Calculated properties

Nb₅W₄ in I4/mmm, No. 139 / BEEF-vdW / electronic density of states near the Fermi level (within about 0.2 eV): 0.795 states/eV per atom
Ta₂PtNiCu₂Al₂ in P4̄m2, No. 115 / vdW-DF / electronic density of states near the Fermi level (within about 0.2 eV): 0.471 states/eV per atom
CuFe₂Se₄ in C2/m, No. 12 / r2SCAN / electronic density of states near the Fermi level (within about 0.2 eV): 0.606 states/eV per atom / spin polarisation near the Fermi level: 22.65 % / max. atomic spin moment m_s: 2.949 μ_B
Dy2BiO2 in I4/mmm, at 2.5 GPa / PBEsol / electronic density of states near the Fermi level (within about 0.2 eV): 2.844 states/eV per atom / spin polarisation near the Fermi level: -95.81 % / max. atomic spin moment m_s: 4.750 μ_B
RuPd₃Ir₂Si₃ in Amm2, No. 38 / BEEF-vdW / electronic density of states near the Fermi level (within about 0.2 eV): 0.616 states/eV per atom
Ba₂In₅Al₃ in P4̄m2, No. 115, at 1.5 gigapascals / PBEsol (remark: doubtful) / electronic density of states near the Fermi level (within about 0.2 eV): 0.263 states/eV per atom
Ta₄Mo in I4/m, No. 87 / AM05 / electronic density of states near the Fermi level (within about 0.2 eV): 1.040 states/eV per atom
Mg₅PdIn₂ in I4/mmm, No. 139, (001)-plane biaxial strain: +0.5% / optB88-vdW (remark: doubtful) / electronic density of states near the Fermi level (within about 0.2 eV): 0.328 states/eV per atom
KReBr6 in R-3 / OFR2 / electronic density of states near the Fermi level (within about 0.2 eV): 0.596 states/eV per atom / spin polarisation near the Fermi level: 100 % / max. atomic spin moment m_s: 1.652 μ_B
Y₃PtZn₂ in P3̄m1, No. 164 / HSE06 / electronic density of states near the Fermi level (within about 0.2 eV): 0.468 states/eV per atom
Cr2NiSn3 in Cmmm / PBEsol / electronic density of states near the Fermi level (within about 0.2 eV): 0.831 states/eV per atom / max. atomic spin moment m_s: 2.447 μ_B
Y3Sc3RhPbSi in P-6, -3.6% biaxial strain in the (0001) plane / HSE06 (remark: doubtful: the average over energy may be far from the value at the Fermi level itself, and can even change the other way) / electronic density of states near the Fermi level (within about 0.2 eV): 0.675 states/eV per atom